formula; symmetry; method; permittivity at 633 nm (ε1); permittivity at 633 nm (ε2)
CuIr2Rh; C2/m; DFT-r2SCAN; -26; 32
Rh3InGa2; P4/mmm; DFT-r2SCAN; 1.9; 16
Y2MgPd4Ge3; P-4m2; DFT-r2SCAN; -4.3; 9.9
Rh2CoMg; P4/mmm; DFT-r2SCAN; -6.2; 29
Cd6NaF12; R-3; DFT-r2SCAN; 0.54; 0.18
PtTiZr2; P4/mmm; DFT-r2SCAN; -9.0; 23
Rh4NiMn3; Pmmm; DFT-r2SCAN; 0.60; 32
Al5CuPdLa; Imm2; DFT-r2SCAN; 1.1; 31
AlAg4La; Cmmm; DFT-r2SCAN; -9.7; 11
CaAu11Ga; C2/m; DFT-r2SCAN; -13; 12
L21 GaMnRu2; -; DFT-r2SCAN; 4.2; 30
MgSc2Y; P4/mmm; DFT-r2SCAN; -3.6; 18